Computed values

[HSE06 hybrid DFT] Rb2Sn(PO4)2 (P-3, no. 147): calculated VBM–CBM gap = 5.85 eV
[r2SCAN meta-GGA] Rb4BaSi3O9 (Ama2): ΔE(VB1–VB2) = 0.00 eV
[r2SCAN meta-GGA] Ti2Ni2Ir2ZnAl (P-4m2, no. 115) (remark: metallic, and in good metals electrons carry most of the heat): Pugh's ratio B/G = 2.88, P-wave velocity V_P = 5.36 km/s, shear-wave speed c_s = 2.61 km/s, Debye sound velocity v_D = 2.93 km/s, θ_Debye = 368 K, minimum lattice thermal conductivity = 1.0 W/m·K
[r2SCAN+rVV10 shifted to the HSE06 gap] Ag2HgSiTeS3 (Cm): calculated offset of the absorption onset above the band gap = 0.52 eV, direct absorption onset at α = 10 μm⁻¹ = 2.69 eV, linear absorption coefficient (direct transitions, 589 nm) = 4.0 per μm, ideal solar cell efficiency for a 0.5 μm thick absorber with direct absorption only = 20.2 %
[r2SCAN meta-GGA] Pt5Au (P4/mmm, no. 123): unscreened intraband plasma energy = 6.56 eV, minimum unscreened ħω_p over polarizations = 5.89 eV, −ε_1/ε_2 at 633 nm = 0.95, solar absorptance at zero transmittance = 22 %, visible light transmittance of a 10 nm film = 20 %, width of the hyperbolic region = 0.00 eV
[r2SCAN meta-GGA] PdPt5Sn2 (Pbam, no. 55), tin-119 Mössbauer spectra: Sn Mössbauer isomer shift with respect to CaSnO3 or SnO2 = 1.46 mm/s, quadrupolar splitting for Sn = 0.01 mm/s, EFG tensor eigenvalue V_zz for Sn = -0.079 ×10²¹ V/m², EFG asymmetry parameter η at the Sn site = 0.58
[r2SCAN meta-GGA] KBiCu2F8 (I422, no. 97): electron band mass = 13.00 m_0
[r2SCAN meta-GGA] MnAuSn (F-43m): absorption cross section per particle volume (C_abs/V) for a small sphere immersed in water, 400 to 700 nm = 15 μm²/μm³, absorption cross section per particle volume (C_abs/V) for a small sphere immersed in water, 700 to 1350 nm = 11 μm²/μm³
[r2SCAN meta-GGA] NiInZrS3 (P-1): mean atomic volume = 20.8 Å^3/atom
[r2SCAN meta-GGA] Li5MnH8 (Cmmm, no. 65): conduction-band density-of-states effective mass = 5.2 m_0, N_c at 300 K = 3e+20 cm⁻³, energy separation to the next conduction band of the same spin = 0.13 eV, effective mass of holes = 24 m_0, hole DOS effective mass = 9.1 m_0, N_v at 300 K = 6.9e+20 cm⁻³
[r2SCAN meta-GGA] CoPdAs4 (P2/m, no. 10): ε_2^inter(0.5 eV) = 20, ε_2^inter(0.75 eV) = 14, ε_2^inter(1 eV) = 16, ε_2^inter(1.25 eV) = 22, ε_2^inter(1.5 eV) = 24, ε_2^inter(2 eV) = 25
[r2SCAN meta-GGA] TmPtGe (Pnma, no. 62): Fermi-level density of states = 0.36 per eV per atom
[r2SCAN meta-GGA] Cu3Ag (C2/m, no. 12): plasma frequency = 8.30 eV, Fermi-surface rms average of v_F = 11.1 ×10⁵ m/s, ρλ = 8.12 ×10⁻¹⁶ Ω m², minimum plasma energy ħω_p = 8.23 eV, largest principal value of ω_p = 8.42 eV, product of resistivity and electron mean free path along the most favourable axis = 7.99 ×10⁻¹⁶ Ω m²
[r2SCAN meta-GGA] La2AuAl2 (C2/m, no. 12): 450 nm reflectance = 56 %, 550 nm reflectance = 55 %, 633 nm reflectance = 56 %, 650 nm reflectance = 55 %
[r2SCAN meta-GGA] Sc2NiCu (Fm-3m): shortest Sc–Cu distance = 2.76 Å, shortest Sc–Ni distance = 2.76 Å
[r2SCAN+rVV10 shifted to the HSE06 gap] Ca3BiP (C2/m, no. 12): index of refraction along b at a wavelength of 589 nm = 4.00, n (λ = 589 nm, E nearly ⊥ bc) = 4.08, index of refraction at 589 nm for light polarized 7° from the c-axis = 4.22
[r2SCAN+U] Ba2MnNbO6 (C2/c, no. 15): conduction-band density-of-states effective mass = 3.0 m_0, N_c at 300 K = 1.3e+20 cm⁻³, energy separation to the next conduction band of the same spin = 0.45 eV, effective mass of holes = 1.2 m_0, hole DOS effective mass = 1.2 m_0, N_v at 300 K = 3.4e+19 cm⁻³
[r2SCAN+U] CsNiFeF6 (Imma, no. 74): calculated E_g (direct) = 2.40 eV
[r2SCAN+rVV10] TiGeSe3 (Pnma, no. 62): mean energy of the filled selenium 4p states measured from the valence band edge = -3.04 eV
[r2SCAN shifted to the HSE06 gap + spin-orbit coupling] Fr2GaF5 (P4/mmm, no. 123): refractive index in the long-wavelength limit = 1.49, electronic contribution to the dielectric constant = 2.21, index of refraction at 589 nm = 1.50, static electronic birefringence = 0.008, birefringence Δn at 589 nm = 0.009, Abbe value = 78
[r2SCAN meta-GGA] ZrCuGa2 (P4/mmm, no. 123): ε_2^inter(3 eV) = 16, ε_2^inter(5 eV) = 12
[r2SCAN meta-GGA] CaZn5 (Cmcm, no. 63): average QTAIM atomic volume of Ca = 15.4 Å3, average QTAIM atomic volume of Zn = 18.2 Å3
[r2SCAN meta-GGA] MgAg2Zn6 (Immm): λ_dip (reflectance) = 610 nm, dip reflectance = 68 %
[r2SCAN meta-GGA] CsTl2CdF5 (Immm, no. 71): energy above the hull (EAH) = 40 meV atom⁻¹, cohesive energy per atom = 3.46 eV/atom, mass density = 6.73 g cm⁻³, spin-orbit-corrected formation energy per atom = -2.270 eV/atom